DFT results

cubic Cu3MnSe4 (P-43m, #215) | r2SCAN meta-GGA | mean Bader charge (Cu): 0.44 e | mean Bader charge (Mn): 0.98 e | mean Bader charge (Se): -0.58 e
Hf2CoGa3 (Cm) | r2SCAN meta-GGA | mean Bader charge (Hf): 1.45 e | mean Bader charge (Co): -0.89 e | mean Bader charge (Ga): -0.67 e
cubic ordered Ba0.5Ca0.5Pd2 (F-43m, #216) | r2SCAN meta-GGA | mean Bader charge (Ba): 1.13 e | mean Bader charge (Ca): 1.39 e | mean Bader charge (Pd): -0.63 e
tetragonal BaMg12 (I4/mmm, #139) | r2SCAN meta-GGA | mean Bader charge (Ba): 1.03 e
pyrite-type PtSb2 (Pa-3) | r2SCAN meta-GGA | mean Bader charge (Pt): -0.88 e | mean Bader charge (Sb): 0.44 e
orthorhombic RbCdHfF7 (Cmcm, #63) | r2SCAN meta-GGA | mean Bader charge (Rb): 0.93 e | mean Bader charge (Cd): 1.55 e | mean Bader charge (Hf): 2.92 e | mean Bader charge (F): -0.77 e
Fr2AgAlF6 (Fm-3m) | r2SCAN meta-GGA | mean Bader charge (Fr): 0.94 e | mean Bader charge (Ag): 0.81 e | mean Bader charge (Al): 2.63 e | mean Bader charge (F): -0.89 e
orthorhombic Ir3Zn2Ga (Cmmm, #65) | r2SCAN meta-GGA | mean Bader charge (Ir): -0.72 e | mean Bader charge (Zn): 0.63 e | mean Bader charge (Ga): 0.89 e
monoclinic Ca2TiO4 (P2_1/c, #14) | r2SCAN meta-GGA | mean Bader charge (Ca): 1.60 e | mean Bader charge (Ti): 2.16 e | mean Bader charge (O): -1.34 e
monoclinic Ba5Bi5Sb2 (C2/m, #12) | r2SCAN+rVV10 | mean Bader charge (Ba): 1.26 e | mean Bader charge (Bi): -0.92 e | mean Bader charge (Sb): -0.84 e
cubic SrPd4Sn12 (Im-3, #204) | r2SCAN meta-GGA | mean Bader charge (Sr): 1.40 e | mean Bader charge (Pd): -0.87 e | mean Bader charge (Sn): 0.17 e
trigonal K2UBr6 (P-31m, #162) | r2SCAN+rVV10 | mean Bader charge (K): 0.85 e | mean Bader charge (U): 2.23 e | mean Bader charge (Br): -0.65 e
monoclinic ordered Sc3As0.5P1.5 (P2_1/m, #11) | r2SCAN meta-GGA | mean Bader charge (Sc): 1.44 e | mean Bader charge (As): -2.04 e | mean Bader charge (P): -2.19 e
cubic K2PdBr6 (Fm-3m, #225) | r2SCAN+rVV10 | mean Bader charge (K): 0.87 e | mean Bader charge (Pd): 0.71 e | mean Bader charge (Br): -0.41 e
hexagonal Ni3Zn4 (P6_3/m, #176) | r2SCAN meta-GGA | mean Bader charge (Ni): -0.22 e | mean Bader charge (Zn): 0.16 e
YbCd2Sb2 (P-3m1) | r2SCAN+rVV10 | mean Bader charge (Yb): 1.40 e | mean Bader charge (Cd): 0.34 e | mean Bader charge (Sb): -1.04 e
hexagonal Hf2CTe (P6_3/mmc, #194) | r2SCAN meta-GGA | mean Bader charge (Hf): 1.72 e | mean Bader charge (C): -2.28 e | mean Bader charge (Te): -1.17 e
monoclinic La4AuAsTe2 (P2/m, #10) | r2SCAN+rVV10 | mean Bader charge (La): 1.57 e | mean Bader charge (Au): -1.75 e | mean Bader charge (As): -1.80 e | mean Bader charge (Te): -1.36 e
rhombohedral KTlAg2Br6 (R3, #146) | r2SCAN+rVV10 | mean Bader charge (K): 0.84 e | mean Bader charge (Tl): 1.14 e | mean Bader charge (Ag): 0.54 e | mean Bader charge (Br): -0.51 e
P4S6 (P21/c) | r2SCAN+rVV10 | mean Bader charge (P): 0.96 e | mean Bader charge (S): -0.64 e
tetragonal Sc3NbPt12 (P4/mmm, #123) | r2SCAN meta-GGA | mean Bader charge (Sc): 1.72 e | mean Bader charge (Nb): 1.75 e | mean Bader charge (Pt): -0.58 e
rhombohedral NaSn3SbTe5 (R3m, #160) | r2SCAN+rVV10 | mean Bader charge (Na): 0.84 e | mean Bader charge (Sn): 0.69 e | mean Bader charge (Sb): 0.66 e | mean Bader charge (Te): -0.71 e
SmRu2B2 (Fddd) | r2SCAN meta-GGA | mean Bader charge (Sm): 1.66 e | mean Bader charge (Ru): -0.47 e | mean Bader charge (B): -0.35 e
tetragonal CoNi3Pt12 (P4/mmm, #123) | r2SCAN meta-GGA | mean Bader charge (Co): 0.79 e | mean Bader charge (Ni): 0.56 e | mean Bader charge (Pt): -0.21 e
monoclinic Y5HfN6 (C2/m, #12) | r2SCAN meta-GGA | mean Bader charge (Y): 1.91 e | mean Bader charge (Hf): 2.29 e | mean Bader charge (N): -1.97 e
NaTl2VCl6 (C2/m) | r2SCAN+U+rVV10 | mean Bader charge (Na): 0.87 e | mean Bader charge (Tl): 0.79 e | mean Bader charge (V): 1.77 e | mean Bader charge (Cl): -0.70 e
tetragonal Pr2Fe2O3Se2 (I4/mmm, #139) | r2SCAN meta-GGA | mean Bader charge (Pr): 2.12 e | mean Bader charge (Fe): 1.14 e | mean Bader charge (O): -1.37 e | mean Bader charge (Se): -1.21 e
Ba2CaAlGe2 (Ibam) | r2SCAN meta-GGA | mean Bader charge (Ba): 1.02 e | mean Bader charge (Ca): 1.26 e | mean Bader charge (Al): 1.18 e | mean Bader charge (Ge): -2.24 e
monoclinic K2Ga2As2O (C2/m, #12) | r2SCAN meta-GGA | mean Bader charge (K): 0.80 e | mean Bader charge (Ga): 0.98 e | mean Bader charge (As): -1.09 e | mean Bader charge (O): -1.37 e
monoclinic La2CoGa (P2_1/m, #11) | r2SCAN meta-GGA | mean Bader charge (La): 1.07 e | mean Bader charge (Co): -1.11 e | mean Bader charge (Ga): -1.02 e
CaSO4·2H2O gypsum | r2SCAN+rVV10 | mean Bader charge (Ca): 1.68 e | mean Bader charge (H): 0.63 e | mean Bader charge (S): 4.09 e | mean Bader charge (O): -1.38 e
tetragonal Li4TaO4 (I4/m, #87) | r2SCAN meta-GGA | mean Bader charge (Li): 0.89 e | mean Bader charge (Ta): 2.30 e | mean Bader charge (O): -1.47 e